DFT results

At the RPBE//rev-vdW-DF2 level, atomic I adsorbed on Ni/Si-terminated NiSi(111) precovered with 1.9 (Cp) per nm² (1.54 nm² of surface per periodic cell) (remark: the same calculation in rev-vdW-DF2 missed its lab check on clean surfaces) shows a surface binding energy of the adsorbate, Eb (negative if bound) of -2.41 eV. According to optB88-vdW//PBE0-D3(BJ), the gas-phase reaction HCN → CN + H has a 298 K enthalpy of reaction of 522.9 kJ/mol.